Simulation summary

| Formula | Functional | Remark | Hopping barrier on the upper terrace [eV] |
|---|---|---|---|
| lone aluminum adatom at a B step on Al(111) whose edge has bismuth in every second site | r2SCAN+rVV10 | this method missed its lab check on barriers; it may sink or react before it hops; the added element's arrangement is assumed | 0.145 |